TASK predicts that the (001) MgSrGe3 surface in Cmcm (4.0-Å-thick slab) has a work function of 3.48 eV.
DFT-PBEsol gives the neutral V_In defect (site 5 of 6) in GaIn6Te4Se3 in Cm (simulation box of 42 atoms) an average DOS within approximately ±0.4 eV of the Fermi level of 0.378 states/eV per atom.
PBEsol+DMFT gives Co8Cr in I4/mmm a largest long-lived d-shell local moment in the paramagnetic state of 1.041 μ_B and a maximum instantaneous local moment of a d shell of 2.488 μ_B.
MACE-MPA-0 (machine-learned potential) gives the (001) ReSeTe surface in F-43m (5.1-Å-thick slab) a surface energy σ of 0.43 J/m^2.
DFT-HSE06 predicts that a slab model of the (10-10) surface of Ir5Cr (film thickness ca. 12 Å, Miller–Bravais indices {11-20} in the underlying hexagonal lattice) has a work function of 4.90 eV.
DFT-HSE06 gives Se substituting for Te (next to 2 Cd and 2 Hg) in Cd4HgS3Te2 in Cm (1 in 6) (remark: doubtful: it includes the strain energy of another functional's geometry) a substitutional energy of -0.29 eV.
DFT-HSE06 predicts that the (110) InAgAu surface in I4mm (7.6-Å-thick slab) has a calculated bandgap energy of 0.00 eV.
PBEsol+U+D3(BJ) predicts that Cs3CuF6 in P-1 has a calculated largest energy gap near the Fermi level of 4.129 eV and a calculated occupied-unoccupied gap of 1.742 eV.
DFT-PBEsol predicts that ScRhAu2 in P4/mmm has an average DOS within approximately ±0.4 eV of the Fermi level of 0.180 states/eV per atom.
DFT-HSE06 predicts that a (110) film of TiRh2Al3 (about 8 Å thick (on the ordered crystal's own axes)) has a work function of 4.43 eV.
DFT-HSE06 gives CoRu2 in P-6m2 an average DOS within approximately ±0.2 eV of the Fermi level of 0.535 states/eV per atom, a near-E_F spin polarization of -20.28 % and a highest spin moment of any atom of 2.213 μ_B.
HSE06+D3(BJ) predicts that the neutral Sn_Hf defect (site 1 of 2) in SnTaHf2S8 in P3m1 (simulation box of 48 atoms) (remark: doubtful: the average over energy may be far from the value at the Fermi level itself, and can even change the other way) has an average DOS within approximately ±0.4 eV of the Fermi level of 0.147 states/eV per atom.
PET-OMAD-S (machine-learned potential) predicts that Zn2Au2MgSr in P-3m1 has an E_f of -0.51 eV per atom.
DFT-r2SCAN predicts that CuCoSr2P2 in P-6m2 has a unit-cell edge length a of 3.987 Å and a c-axis length of 8.857 Å.
rev-vdW-DF2 gives the (100) surface of BeCd2SeTe2 in I-4m2 (6.4 Å film) (remark: doubtful: it includes the strain energy of another functional's geometry) a surface energy σ of 0.43 J/m^2.
DFT-HSE06 predicts that the (110) CdBeSe2 surface in I-42d (8.0-Å-thick slab) has a calculated bandgap energy of 3.17 eV.
AM05 gives Pb2SiGeO6 in Fm-3m a B_0 of 204 GPa.
MACE-MPA-0 (machine-learned potential) gives the neutral Sn_Cd defect (site 2 of 3) in Sn3Cd5Se8 in R-3m (32-atom cell, chemical potentials of the pure elements) a defect formation energy of 0.12 eV.
DFT-HSE06 gives the (001) NbGe surface in P2_13 (10.2-Å-thick slab) an average DOS within approximately ±0.2 eV of the Fermi level of 0.322 states/eV per atom.
SCAN+rVV10 gives Co11Si5 in Pm-3m a calculated bandgap energy of 0.00 eV.
DFT-r2SCAN gives Cd2Sn2S2TeSe in Pmm2 an average volume per atom of 25.3 A^3/atom.
SevenNet-0 (machine-learned potential) predicts that PdNiHf10 in C2/m (remark: doubtful: it relaxed to a cell whose proportions differ from the given one's by over 8%) has a Voigt–Reuss–Hill shear modulus of 16.92 GPa, a Young's modulus (Voigt–Reuss–Hill average) of 48.30 GPa, a highest Gamma-point phonon wavenumber of the calculated cell of 170.0 1/cm, a mixing energy relative to Hf5Pd and Hf5Ni in the Cmmm structure of 0.372 meV/atom, a ν_VRH of 0.427 and a longitudinal sound velocity v_l (polycrystalline) of 3.200 km s⁻¹.
HSE12 gives the (010) LuH2O2Cl surface in P2_1/m (5.2-Å-thick slab) an E_vac − E_CBM of 2.37 eV.
DFT-r2SCAN predicts that the neutral Zn_Ag defect (site 2 of 3) in Ga3ZnAg4La2 in P-4m2 (simulation box of 30 atoms) has an average nearest-neighbor outward relaxation at the defect site of -0.046 Å and a max. displacement of host atoms of 0.055 Å.
DFT-HSE06 predicts that InPd6La in P4/mmm has a calculated occupied-unoccupied gap of 0.000 eV.
rev-vdW-DF2 predicts that the (110) ZnLa2Ca surface in P4mm (10.3-Å-thick slab) has a work function of 2.92 eV.
rVV10 predicts that HfZrS2Se2 in Pm has a m_h* (harmonic average over directions) of 0.314 mₑ.
DFT-r2SCAN gives the (100) VAgRb2Se4 surface in Fddd (5.9-Å-thick slab) a mean distance to the closest neighbouring atom of 2.636 Å, a slab thickness between the outermost nuclei of 8.113 Å and a min. internuclear distance of 2.238 Å.
DFT-r2SCAN gives a (010) film of FrNa2Bi (about 8 Å thick (on the ordered crystal's own axes), with K for the outermost Na) an E_vac − E_CBM of 1.58 eV.
TM gives the neutral N_i defect in Pd2PtBa in C2/m (simulation box of 36 atoms) an average DOS within approximately ±0.4 eV of the Fermi level of 0.616 states/eV per atom.
vdW-DF-cx gives AuV2 in Fmmm an average DOS within approximately ±0.4 eV of the Fermi level of 0.900 states/eV per atom.
r2SCAN+rVV10 gives In4Al3PAs6 in R3m a calculated largest energy gap near the Fermi level of 0.952 eV and a calculated occupied-unoccupied gap of 0.952 eV.